We ran PBEsol on HSE06 geometries on a N_{i}-S_{Si} pair in silicon (Si) (charge 0, spin 1/2, about Cs symmetry, nucleus: Si with 1 S at 2.30 Å and 3 Si at 2.34 to 2.35 Å, 3.9 Å from the atom with the most spin) (remark: the cell is far too small for this state; the isotropic part lacks core polarization) and found that its isotropic HFCC of ²⁹Si is -12.9 MHz and its A_dip(²⁹Si) (A∥ = A_iso + 2A_dip) is -5.15 MHz.

We ran DD-PBE0 on HSE06 geometries on vanadium (V, which isn't a vacancy) on Si's site in 3C-SiC (F-43m) (3C polytype, charge -1, spin 1, about Td symmetry, nucleus: Si with 4 C at 1.88 to 1.89 Å, 4.35 Å from the atom with the most spin, mean of 6 alike) (remark: the isotropic part lacks core polarization) and found that its isotropic HFCC of ²⁹Si is -0.70 MHz and its A_dip(²⁹Si) (A∥ = A_iso + 2A_dip) is -0.19 MHz.